With r2SCAN, we obtain for Sb on Si's site near the interface of SiO2 on Si0.75Ge0.25(001) strained to Si (1.7 Å into the amorphous SiO2 from interface 1, at a site bonded to 4 O) (remark: one site in one model; shallow levels aren't counted; includes a wider rearrangement of the stack) a charge state with minimum formation energy at the Si0.75Ge0.25 VBM of 0.00 e and a stable defect charge state at E_F = E_C of Si0.75Ge0.25 of -1 e.
With HSE06, we obtain for S on Si's site with added H near the interface of pseudomorphic Si0.75Ge0.25 on Si(001) (3.3 Å into the Si0.75Ge0.25 from interface 1) (remark: one site in one model; shallow levels aren't counted) a charge state with minimum formation energy at the Si0.75Ge0.25 VBM of 1 e and a stable defect charge state at E_F = E_C of Si0.75Ge0.25 of 0.00 e.